Relaxed structures from a DFT study of Ge on Si's site near the interface of HfO2/SiO2 on Si(001)

They can include metastable forms and reference structures, such as a clean host or a free molecule. Learned potentials proposed many of the starting structures, and made any amorphous part.

A periodic cell (GeH8Hf66O260Si243), relaxed in HSE06:
578
Lattice="10.8885 10.8885 0 -10.8885 10.8885 0 1.0762 -0.3654 37.9438" pbc="T T T"
O -2.562 8.106 0.211
O -8.029 13.609 0.153
O 2.859 13.609 0.157
O -2.562 18.995 0.212
Si -1.42 9.259 0.266
Si -6.853 14.734 0.287
Si 4.036 14.733 0.291
Si -1.421 20.15 0.266
Si 1.6 1.724 0.419
Si 2.009 7.046 0.369
Si -6.778 9.386 0.428
Si 4.109 9.383 0.426
Si 1.6 12.612 0.423
Si 2.011 17.939 0.374
Si -3.681 6.968 0.499
Si -3.681 17.857 0.499
Si -1.707 3.569 0.619
Si -3.379 12.68 0.579
Si 7.511 12.679 0.579
Si -1.707 14.457 0.621
Si 0.25 8.141 1.545
Si 0.249 19.032 1.546
Si -8.055 10.939 1.621
Si 2.833 10.937 1.622
Si 3.029 5.456 1.714
Si -5.249 8.189 1.747
Si 5.639 8.189 1.746
Si -2.402 10.899 1.714
Si 8.486 10.899 1.715
Si -5.213 13.665 1.661
Si 5.676 13.663 1.662
Si 3.03 16.345 1.717
Si -2.575 5.381 1.802
Si -2.574 16.27 1.802
Si 0.106 2.758 1.853
Si 0.106 13.646 1.857
Si -1.097 6.789 2.994
Si -9.356 9.531 2.996
Si 1.532 9.528 2.996
Si -3.85 9.567 3.046
Si 7.037 9.567 3.045
Si -6.614 12.264 2.977
Si 4.275 12.262 2.978
Si -1.097 17.679 2.994
Si 1.563 4.155 3.064
Si -6.543 6.796 3.124
Si 4.344 6.796 3.122
Si 1.564 15.043 3.067
Si -1.101 1.288 3.189
Si -3.961 4.103 3.157
Si -1.102 12.176 3.19
Si -3.961 14.993 3.157
Si -2.536 2.704 4.432
Si 0.217 5.484 4.436
Si -7.973 8.187 4.38
Si -2.479 8.16 4.366
Si 2.915 8.186 4.381
Si -5.255 10.912 4.38
Si 5.634 10.912 4.381
Si -7.957 13.625 4.373
Si -2.537 13.592 4.431
Si 2.932 13.624 4.374
Si 0.217 16.374 4.437
Si -2.479 19.049 4.366
Si -5.242 5.464 4.532
Si -10.628 10.833 4.491
Si 0.26 10.831 4.491
Si -5.244 16.353 4.532
Si -1.153 4.088 5.766
Si 4.253 4.078 5.796
Si -3.828 6.832 5.797
Si 1.571 6.841 5.773
Si -6.6 9.54 5.754
Si -1.149 9.493 5.789
Si 4.288 9.539 5.754
Si -3.904 12.249 5.773
Si 6.985 12.249 5.774
Si -9.279 12.257 5.78
Si 1.609 12.256 5.78
Si -1.153 14.976 5.766
Si 4.255 14.967 5.797
Si -3.829 17.721 5.796
Si 1.572 17.731 5.774
Si -1.149 20.383 5.788
Si 0.216 2.725 7.124
Si 2.912 5.469 7.128
Si -5.224 8.189 7.128
Si 5.664 8.188 7.129
Si -2.523 10.882 7.105
Si 8.367 10.883 7.105
Si -5.249 13.615 7.131
Si 0.216 13.613 7.123
Si 5.641 13.615 7.132
Si 2.913 16.359 7.127
Si -2.492 5.446 7.156
Si 0.21 8.154 7.157
Si -7.934 10.904 7.151
Si 2.955 10.903 7.152
Si -2.494 16.334 7.155
Si 0.21 19.045 7.157
Si -1.169 1.36 8.466
Si -3.885 4.08 8.488
Si 1.563 4.112 8.481
Si -6.59 6.808 8.481
Si -1.142 6.804 8.527
Si 4.297 6.807 8.48
Si -9.314 9.528 8.488
Si -3.859 9.544 8.492
Si 1.574 9.526 8.488
Si 7.031 9.544 8.491
Si -1.17 12.247 8.464
Si -6.572 12.265 8.514
Si 4.318 12.265 8.513
Si -3.888 14.968 8.486
Si 1.563 15.001 8.478
Si -1.142 17.693 8.525
Si 2.955 2.782 9.827
Si -7.933 8.18 9.847
Si 2.955 8.178 9.848
Si 0.171 10.865 9.816
Si 11.06 10.867 9.818
Si -2.54 13.593 9.841
Si 8.352 13.595 9.845
Si 2.957 13.672 9.824
Si -5.237 5.445 9.851
Si 0.213 5.44 9.876
Si 5.65 5.444 9.85
Si -2.519 8.174 9.867
Si 8.369 8.175 9.867
Si -5.192 10.911 9.859
Si 5.698 10.91 9.858
Si 0.213 16.329 9.873
Si 1.564 1.378 11.062
Si 1.565 12.265 11.055
Si -1.2 4.085 11.187
Si -3.897 6.815 11.209
Si 1.588 6.819 11.207
Si 6.99 6.814 11.206
Si -6.53 9.533 11.187
Si 4.36 9.531 11.184
Si -1.203 14.972 11.178
Si 1.588 17.708 11.203
Si 4.317 4.103 11.26
Si -1.18 9.536 11.252
Si 9.709 9.537 11.251
Si -3.86 12.245 11.275
Si 7.03 12.246 11.275
Si 4.319 14.993 11.258
Si 0.177 2.653 12.422
Si -7.919 10.973 12.39
Si 2.973 10.973 12.382
Si 0.174 13.541 12.41
Si -2.547 5.465 12.565
Si 2.968 5.515 12.595
Si -5.202 8.182 12.622
Si 0.222 8.172 12.566
Si 5.685 8.178 12.62
Si -5.21 13.617 12.646
Si 5.68 13.619 12.645
Si -2.549 16.349 12.557
Si 2.968 16.406 12.59
Si 0.222 19.06 12.563
Si -2.556 10.847 12.684
Si 8.333 10.848 12.684
Si 1.533 4.042 13.697
Si -9.219 9.602 13.729
Si 1.674 9.605 13.722
Si 1.529 14.931 13.681
Si -1.155 6.819 13.922
Si -6.61 12.203 13.916
Si -1.098 12.211 13.905
Si 4.281 12.202 13.91
Si 9.788 12.209 13.912
Si -1.157 17.703 13.911
Si -6.634 6.924 14.033
Si 4.257 6.92 14.036
Si -3.873 15.01 14.009
Si 7.014 15.011 14.013
Si -3.879 9.479 14.142
Si 7.007 9.477 14.136
Si 2.621 13.41 15.039
Si 0.046 16.066 15.044
Si 0.563 0.182 15.147
Si 2.621 2.517 15.058
Si 0.046 5.178 15.054
Si 0.567 11.076 15.137
Si -2.162 2.965 15.173
Si -7.606 8.779 15.204
Si 3.284 8.778 15.197
Si -5.788 10.403 15.216
Si 5.101 10.403 15.213
Si -2.16 13.853 15.167
Si -5.031 5.772 15.298
Si 5.859 5.765 15.302
Si 8.245 7.843 15.449
Si -2.642 7.848 15.464
O 1.563 1.392 15.585
O 1.566 12.286 15.582
O -1.046 14.969 15.644
O -1.05 4.083 15.65
O -3.821 6.766 15.753
O 7.066 6.764 15.751
H 0.826 5.798 16.146
H 0.834 16.689 16.128
O 3.039 3.323 16.403
O 3.043 14.24 16.37
O 0.318 10.247 16.532
O -2.711 13.081 16.497
O 8.177 13.082 16.505
O 0.323 21.139 16.548
H -5.511 10.83 16.617
H 5.379 10.831 16.613
O 5.132 5.394 16.71
O 2.497 8.659 16.662
O 5.121 16.305 16.706
O 2.504 19.554 16.674
O -1.969 18.989 16.932
O -1.983 8.101 16.958
Si 1.294 9.371 17.506
Si 1.296 20.259 17.521
Si 2.584 14.291 17.918
O -4.42 14.416 17.888
O 6.472 14.445 17.872
Si 2.584 3.39 17.952
O -0.849 5.938 18.002
Si -3.024 13.606 17.993
Si 7.859 13.62 17.996
O -0.846 16.817 17.973
O 1.067 3.998 18.079
Si 5.32 4.639 18.116
O 1.066 14.888 18.056
Si 5.312 15.541 18.105
Si -1.09 7.527 18.198
O 0.347 8.263 18.203
Si -1.091 18.405 18.177
O 0.347 19.142 18.202
O -1.671 3.499 18.476
O 2.669 12.803 18.515
O -1.668 14.381 18.47
O 3.831 4.209 18.617
Si -0.39 4.512 18.642
O -8.226 12.801 18.579
O 3.822 15.107 18.603
Si -0.389 15.397 18.625
O -8.919 10.272 18.683
O 1.963 10.281 18.66
O -3.407 12.39 18.961
O 7.454 12.422 18.974
O -4.952 5.566 19.287
O 5.959 5.554 19.287
Si -8.825 11.653 19.526
Si 2.064 11.673 19.476
O -1.836 7.792 19.645
O -1.861 18.644 19.61
O 0.561 1.27 19.897
O 0.565 12.189 19.853
O -4.208 10.084 19.979
O 6.664 10.091 19.954
O -0.186 4.741 20.215
Si 7.523 11.444 20.244
O -0.174 15.631 20.198
Si -3.341 11.444 20.253
O 9.116 11.165 20.44
O -1.744 11.172 20.457
Si -4.53 5.192 20.807
O 2.935 11.515 20.82
Si -4.504 16.08 20.807
O -7.964 11.47 20.873
Si -0.471 11.948 21.041
Si -0.509 1.042 21.057
O -3.086 4.551 21.098
O -3.061 15.427 21.088
Si -1.722 8.014 21.249
Si -1.685 18.89 21.207
Hf -4.926 8.811 21.287
Hf 5.974 8.815 21.274
O 4.109 8.241 21.388
O -5.604 15.048 21.439
O 5.257 15.046 21.432
O 3.151 5.655 21.482
O -4.559 6.661 21.507
O 6.375 6.661 21.506
O -3.815 12.1 21.64
O 7.049 12.085 21.642
O -0.518 19.847 21.586
O -0.664 9.043 21.738
O 3.24 16.662 21.676
Hf -1.19 4.477 21.824
Hf -1.171 15.378 21.815
O -0.865 2.428 21.897
O -6.76 8.245 21.904
O -0.841 13.321 21.895
O -3.099 8.543 22.045
O 7.862 8.557 22.024
Si 3.863 4.366 22.139
O -1.588 6.592 22.071
O 1.383 7.754 22.058
O -1.556 17.477 22.061
O 2.864 3.116 22.183
Ge 2.971 7.224 22.186
O 2.83 14.049 22.161
Si 3.869 15.265 22.191
O 1.538 18.59 22.171
O 0.244 11.22 22.306
O 11.016 11.176 22.342
Si 2.999 18.084 22.388
O 5.373 10.231 22.604
O -5.502 10.279 22.575
Hf 3.115 11.931 22.73
Hf -7.751 11.926 22.79
O 0.38 4.823 23.139
Hf 0.682 9.284 23.147
Hf 0.682 20.135 23.131
O 0.388 15.701 23.155
Hf -3.335 6.64 23.323
O 2.632 9.945 23.255
O -8.315 9.962 23.297
Hf -3.308 17.564 23.307
Hf -4.315 11.747 23.527
Hf 6.564 11.733 23.526
O -5.994 12.846 23.586
O 4.855 12.799 23.574
O 1.573 1.826 23.722
O 3.8 4.699 23.775
O -4.433 5.01 23.833
O 1.609 12.719 23.754
O 3.834 15.488 23.848
O -4.421 15.938 23.81
Hf -0.462 1.558 23.949
O -2.044 4.878 23.945
Hf -0.446 12.471 23.934
O -2.039 15.776 23.941
O 3.381 7.329 24.003
O 5.868 7.659 24.001
O -2.484 12.895 23.995
O 8.391 12.879 24.004
O -5.026 7.61 24.06
Hf -6.454 9.199 24.128
O 3.336 18.1 24.058
Hf 1.841 3.845 24.155
Hf 4.438 9.264 24.236
Hf 1.841 14.732 24.187
Hf -0.471 6.057 24.715
O 0.571 7.86 24.664
O 10.629 10.628 24.739
O -0.256 10.651 24.722
Hf -0.471 16.936 24.73
O 0.565 18.732 24.671
O -2.177 7.451 24.776
O -2.162 18.354 24.781
Hf 5.028 5.958 24.945
O -4.673 10.162 24.889
O 6.239 10.172 24.92
Hf -3.401 14.522 24.992
Hf 7.49 14.505 25.02
Hf 5.027 16.809 24.998
O -7.18 11.233 25.064
O 3.714 11.19 25.122
O 0.112 3.088 25.251
O 0.11 13.965 25.261
O 1.374 5.512 25.431
O -4.312 12.575 25.53
O 6.557 12.583 25.523
O 1.365 16.384 25.465
Hf -6.348 13.09 25.715
Hf 4.521 13.086 25.707
O 2.719 3.035 25.866
O 2.707 13.915 25.91
O -5.32 14.919 25.887
O 5.571 14.901 25.943
Hf 2.148 7.337 26.005
O -7.188 8.786 26.028
Hf 2.146 18.217 26.017
O 3.716 8.779 26.108
O -4.199 6.279 26.33
O 6.68 6.301 26.311
O 3.745 6.04 26.478
O -2.278 9.782 26.512
O 8.613 9.788 26.533
O 3.744 16.924 26.517
O -1.101 6.017 26.596
O -1.112 16.902 26.606
Hf -4.062 10.659 26.747
Hf -2.593 7.593 26.775
Hf 8.296 7.597 26.776
Hf -0.365 10.454 26.787
Hf 10.531 10.452 26.791
Hf 6.84 10.666 26.78
O 1.46 0.795 26.854
O -2.91 3.768 26.916
O 1.276 9.146 26.881
Hf -7.872 10.482 26.911
O 1.455 11.682 26.873
O -2.921 14.661 26.894
O 1.275 20.027 26.878
O -0.96 1.48 27.045
Hf 3.01 10.489 26.971
Hf 0.932 2.731 27.144
O -0.962 12.365 27.051
Hf 0.929 13.62 27.171
O -6.198 11.79 27.347
O 4.683 11.831 27.37
O -4.381 8.84 27.563
O 6.513 8.842 27.571
Hf -4.382 4.938 27.903
Hf -4.391 15.828 27.868
O -0.923 7.946 28.022
O -0.921 18.832 28.026
O 1.928 6.912 28.054
O 1.939 17.808 28.074
O -0.5 3.934 28.197
O -3.634 12.041 28.18
O 7.261 12.055 28.194
O -0.516 14.822 28.203
O 2.241 3.792 28.305
O 2.231 14.695 28.333
Hf -2.032 13.408 28.374
Hf 8.877 13.41 28.389
O -5.982 14.574 28.43
Hf 3.367 5.482 28.471
O -2.865 6.189 28.543
O 4.901 14.602 28.491
Hf 3.375 16.376 28.505
O -2.88 17.077 28.535
Hf -0.933 5.876 28.74
Hf -0.946 16.765 28.75
O -5.674 6.422 28.849
O 5.201 6.412 28.832
O -8.12 9.735 28.876
O 2.749 9.732 28.917
O -0.277 10.345 28.863
O 10.617 10.343 28.871
Hf 0.815 8.526 28.981
Hf 0.824 19.412 28.979
Hf -5.298 12.785 29.196
Hf 5.589 12.801 29.204
O 0.911 1.885 29.36
Hf 5.767 8.34 29.393
Hf -5.121 8.357 29.393
O 0.917 12.773 29.365
O -3.604 14.374 29.403
O 7.295 14.373 29.415
O 5.402 10.492 29.639
O -5.487 10.505 29.654
O -7.165 12.415 29.893
O 3.73 12.414 29.912
O 0.174 6.943 30.11
O 0.168 17.837 30.114
Hf 2.348 2.986 30.195
Hf 2.351 13.875 30.212
O -1.633 12.776 30.26
O 9.263 12.774 30.274
O 2.891 5.116 30.359
O -3.515 8.23 30.383
O 7.372 8.217 30.385
O 2.894 16.008 30.388
Hf -7.283 10.385 30.526
Hf 3.625 10.387 30.545
Hf -0.007 11.387 30.582
Hf 10.888 11.387 30.585
O -1.351 4.655 30.762
O -1.353 15.547 30.766
O -6.476 8.502 30.899
O 4.427 8.5 30.91
O 0.861 9.369 30.889
O 0.898 20.259 30.885
O -5.042 13.397 31.239
O 5.85 13.396 31.251
Hf -2.97 14.143 31.393
Hf 7.923 14.142 31.407
O 1.939 0.859 31.604
O 1.933 11.742 31.609
O 1.063 3.7 31.661
O 1.06 14.588 31.669
Si -3.179 8.421 31.948
Si 7.712 8.418 31.949
Si -0.306 4.503 31.973
Si -0.309 15.395 31.979
O 3.509 3.403 32.055
O -3.816 4.934 32.1
Hf 0.264 7.872 32.146
O 3.505 14.286 32.072
O -3.817 15.822 32.094
Hf 0.271 18.764 32.144
O -1.723 7.853 32.204
O -1.717 18.747 32.201
O 2.401 7.226 32.254
O -3.422 9.966 32.329
O 7.465 9.963 32.325
O -1.015 11.011 32.28
O 9.877 10.996 32.279
O 2.399 18.114 32.262
Hf 2.516 5.201 32.451
Si -6.065 13.497 32.509
Si 4.823 13.492 32.517
Hf 2.514 16.089 32.466
O 0.354 5.821 32.615
O -3.08 12.613 32.632
O 7.815 12.606 32.637
O 0.353 16.713 32.62
O 3.204 9.847 32.704
O -7.681 9.852 32.701
O -4.382 7.603 32.766
O 6.512 7.6 32.773
Si 8.411 11.147 32.931
Si -2.482 11.155 32.93
O -6.646 12.019 32.873
O 4.24 12.01 32.87
O 4.735 5.965 32.952
Hf -6.831 7.968 32.963
Hf 4.058 7.962 32.966
Si -8.153 11.373 32.993
Si 2.729 11.369 32.997
O 4.733 16.854 32.955
O -1.106 3.598 33.09
Si -4.509 5.954 33.106
Si 6.383 5.951 33.106
O -1.106 14.489 33.096
O 0.291 8.717 33.938
O -5.466 14.199 33.852
O 5.425 14.192 33.858
O 0.293 19.607 33.938
O 1.916 0.791 34.313
O 1.916 11.674 34.319
O 2.442 5.222 34.411
O 2.442 16.111 34.426
O -3.704 5.853 34.521
O -3.699 16.733 34.519
O -2.627 10.971 34.552
O 8.264 10.963 34.553
Si -0.9 3.44 34.749
O 3.416 7.633 34.82
Si -0.898 14.33 34.752
O 3.419 18.525 34.82
O 0.623 2.886 35.1
O 0.624 13.773 35.103
O 3.484 2.529 35.34
O -1.263 4.909 35.301
O -1.629 7.46 35.258
O -2.091 13.399 35.273
O 3.486 13.411 35.344
O 8.798 13.394 35.268
O -1.257 15.799 35.308
O -1.627 18.349 35.257
Si 2.446 6.467 35.438
Si -0.136 8.137 35.371
Si -5.781 13.68 35.38
Si 5.109 13.673 35.386
Si 2.449 17.362 35.444
Si -0.135 19.028 35.371
Si 1.955 1.951 35.455
Si -2.408 6.061 35.488
O -4.686 12.464 35.521
O 6.204 12.457 35.525
Si 1.955 12.836 35.46
Si -2.405 16.949 35.488
Si -3.075 12.139 35.569
Si 7.816 12.133 35.569
O 0.939 6.987 35.729
O 0.943 17.884 35.735
O -0.084 9.213 36.616
O -5.457 14.68 36.628
O 5.433 14.675 36.632
O -0.088 20.105 36.616
O 1.873 1.25 36.912
O 2.87 5.902 36.902
O 1.871 12.138 36.917
O 2.873 16.796 36.907
O -3.03 5.999 36.985
O -3.03 16.889 36.984
O -2.743 11.683 37.072
O 8.151 11.68 37.071
H -0.157 3.628 37.232
H -5.056 9.593 37.161
H 5.831 9.592 37.16
H -0.153 14.515 37.234
O -6.787 7.892 37.901
O 4.101 7.888 37.897
